DFT results

crystal	system	method	remark	0 K thermochemical threshold energy [eV]
the gas-phase ion-pair formation e⁻ + MoCl(CO)2 → Mo(CO)2⁺ + Cl⁻ + e⁻	-	ωB97M-V//ωB97X-D3(BJ)	not checked against measurements; a ground state's spin is unsure	7.50
reaction Si(CF<sub>3</sub>)F(g) + e⁻ → Si(CF<sub>3</sub>)(g) + F⁻(g)	-	PBE0-D3(BJ)//ωB97X-D3(BJ)	not checked against measurements	2.82
gas-phase dissociative electron attachment e⁻ + ZrF(NMe2) → Zr(NMe2) + F⁻	-	PBE0-D3(BJ)//ωB97X-D3(BJ)	not checked against measurements; a ground state's spin is unsure	3.54
reaction RuOI(g) + e⁻ → RuI⁺(g) + O⁻(g) + e⁻	-	CCSD(T)//ωB97X-D3(BJ)	not checked against measurements; some of this molecule's thresholds have a large triples correction; a ground state's spin is unsure	11.16
e + RuOBr → Br + RuO+ + 2e (dissociative ionization, gas phase)	-	ωB97M-V//ωB97X-D3(BJ)	not checked against measurements; a ground state's spin is unsure	11.38
gas-phase ion-pair production with cation rearrangement (e⁻ + SnOCl<sub>2</sub> → SnOCl⁺ + Cl⁻ + e⁻)	-	r²SCAN-D4//ωB97X-D3(BJ)	not checked against measurements	8.13
gas-phase dissociative electron attachment e⁻ + Ru(allyl)I(CO)3 → Ru(allyl)(CO)3⁻ + I	-	B2GP-PLYP-D3(BJ)//ωB97X-D3(BJ)	not checked against measurements	0.19
gas-phase negative ion formation via e⁻ + NiHI → NiH⁻ + I	-	CCSD(T)//ωB97X-D3(BJ)	not checked against measurements; a ground state's spin is unsure	1.71
the gas-phase dissociative ionization e⁻ + HfCl4(NH3) → HfCl3(NH3) + Cl⁺ + 2 e⁻	-	PBE0-D3(BJ)//ωB97X-D3(BJ)	not checked against measurements	18.09
the gas-phase dissociative electron attachment e⁻ + (CF3)2C=CH2 → CF3C(CF2)CH2⁻ + F	parent molecule: hexafluoroisobutene	B2GP-PLYP-D3(BJ)//ωB97X-D3(BJ)	not checked against measurements	3.60
the gas-phase dissociative ionization e⁻ + MoH → Mo + H⁺ + 2 e⁻	-	CCSD(T)//ωB97X-D3(BJ)	not checked against measurements	15.92
gas-phase DEA channel WO(OH)<sub>2</sub> + e⁻ → WO(OH) + OH⁻	-	r²SCAN-D4//ωB97X-D3(BJ)	not checked against measurements	3.57
reaction TaOF<sub>2</sub>(g) + e⁻ → TaOF(g) + F⁻(g)	-	ωB97M-V//ωB97X-D3(BJ)	not checked against measurements; spin-contaminated	3.32
gas-phase reaction e + AsBr3 → AsBr2 + Br⁺ + 2e	-	PBE0-D3(BJ)//ωB97X-D3(BJ)	not checked against measurements	14.32
gas-phase dissociative electron attachment e⁻ + MoPhF5 → MoF5 + Ph⁻	-	r²SCAN-D4//ωB97X-D3(BJ)	not checked against measurements	0.80
DEA reaction of an isolated B(AsH<sub>3</sub>) molecule yielding B⁻ and neutral AsH<sub>3</sub>	-	CCSD(T)//ωB97X-D3(BJ)	not checked against measurements	-0.07
gas-phase dissociative electron attachment e⁻ + MgH(OiPr) → MgH + OiPr⁻	-	r²SCAN-D4//ωB97X-D3(BJ)	not checked against measurements	2.28
reaction RuCl(OH)(g) + e⁻ → Ru(OH)⁺(g) + Cl⁻(g) + e⁻	-	r²SCAN-D4//ωB97X-D3(BJ)	not checked against measurements	8.43
gas-phase dissociative electron attachment e⁻ + InMe(OMe)2 → In(OMe)2⁻ + CH3	-	B2GP-PLYP-D3(BJ)//ωB97X-D3(BJ)	not checked against measurements	-0.02
F⁻ + CH<sub>2</sub>CHCF<sub>2</sub>CF<sub>2</sub> channel in DEA to gaseous C<sub>2</sub>F<sub>5</sub>CH=CH<sub>2</sub>	parent molecule: 3,3,4,4,4-pentafluoro-1-butene	r²SCAN-D4//ωB97X-D3(BJ)	not checked against measurements	1.92
gas-phase dissociative ionization e⁻ + Zn(CH2SiMe3)Cl → Zn(CH2SiMe3)⁺ + Cl + 2 e⁻	-	B2GP-PLYP-D3(BJ)//ωB97X-D3(BJ)	not checked against measurements	11.49
the gas-phase dissociative ionization e⁻ + MnBr(CO)2 → Mn(CO)2⁺ + Br + 2 e⁻	-	PBE0-D3(BJ)//ωB97X-D3(BJ)	not checked against measurements	10.23
gas-phase dissociative ionization e⁻ + BF3(NHMe2) → BF2(NHMe2)⁺ + F + 2 e⁻	-	r²SCAN-D4//ωB97X-D3(BJ)	not checked against measurements	12.29
dissociative electron capture by gaseous CH<sub>2</sub>FCH<sub>2</sub> to form the CH<sub>2</sub>F⁻ anion and neutral CH<sub>2</sub>	parent molecule: 2-fluoroethyl radical	CCSD(T)//ωB97X-D3(BJ)	not checked against measurements	4.06
gas-phase dissociative electron attachment e⁻ + AlMe(O2CH) → Al(O2CH)⁻ (rearranged) + CH3	-	CCSD(T)//ωB97X-D3(BJ)	not checked against measurements	1.71
gas-phase negative ion formation via e⁻ + SiHFClI → SiHClI⁻ + F	-	B2GP-PLYP-D3(BJ)//ωB97X-D3(BJ)	not checked against measurements	3.91
gas-phase dissociative ionization e⁻ + AlH2Et → AlHEt + H⁺ + 2 e⁻	-	r²SCAN-D4//ωB97X-D3(BJ)	not checked against measurements	17.02
the gas-phase dissociative electron attachment e⁻ + POF → PO + F⁻	-	B2GP-PLYP-D3(BJ)//ωB97X-D3(BJ)	not checked against measurements	2.16
the gas-phase dissociative ionization e⁻ + HfCpF3 → HfF3 + Cp⁺ + 2 e⁻	-	r²SCAN-D4//ωB97X-D3(BJ)	not checked against measurements	12.39
breakup of a free Te(OH) molecule into atomic tellurium and OH⁻ on electron capture	-	CCSD(T)//ωB97X-D3(BJ)	not checked against measurements	0.82
gas-phase dissociative electron attachment e⁻ + PH2(OMe) → PH(OMe)⁻ + H	-	ωB97M-V//ωB97X-D3(BJ)	not checked against measurements	2.48
gas-phase negative ion formation via e⁻ + CFCl<sub>2</sub>Br → CFClBr⁻ + Cl	-	B2GP-PLYP-D3(BJ)//ωB97X-D3(BJ)	not checked against measurements	0.96